DFT results

compound & symmetry & case & theory & remark & result \\
\hline
Nb$_2$W$_2$S$_5$Se$_3$ & Cm & neutral selenium vacancy (VSe) (site 3 of 3), 24 atoms/cell & HSE06 & - & N(E) within ~0.4 eV of E$_F$ 0.329 states/eV per atom \\
HfTi$_3$Cu$_2$ & P4mm & neutral copper vacancy (VCu) (13-fold site), 24-atom simulation cell, with respect to the elemental phases & r2SCAN+rVV10+SOC & - & E$_{form}$ 1.51 eV \\
Pb$_2$AuI$_7$ & P$\bar{1}$ & neutral lead vacancy (VPb), 30 atoms/cell & PBE0 & doubtful & computed largest gap near E$_F$ 2.154 eV \\
Hf$_2$ZrCN$_2$ (010) & Immm & 11.4 Å thin film & PBEsol & - & N(E) within ~0.2 eV of E$_F$ 0.276 states/eV per atom \\